First-principles data

When Nb4Sn2CN (P-3m1, #164) is calculated with DFT (r2SCAN), the reflectance (450 nm) is 47 %, the reflectance (550 nm) is 50 %, the reflectance (633 nm) is 58 % and the reflectance (650 nm) is 60 %.
We ran DFT (r2SCAN) on CsPo2O6 (Fd-3m, #227) and found that its reflectance (450 nm) is 16 %, its reflectance (550 nm) is 11 %, its reflectance (633 nm) is 6 % and its reflectance (650 nm) is 5 %.